First-principles data

AlN, (Li_Al + Ge_Al) complex, charge +1, spin 1, about C1 symmetry, nucleus: N with 3 Al at 1.89 to 1.92 Å and 1 Li at 2.17 Å, with the most spin by DD-PBE0 on HSE06 geometries (remark: the ground state is unsure) => isotropic ¹⁴N hyperfine coupling a 9.53 MHz, axial ¹⁴N hyperfine coupling b (A∥ = a + 2b) 17.8 MHz, quadrupole coupling eQVzz/h of ¹⁴N 5.76 MHz, net spin on the atom (in its Voronoi cell) 0.764 electrons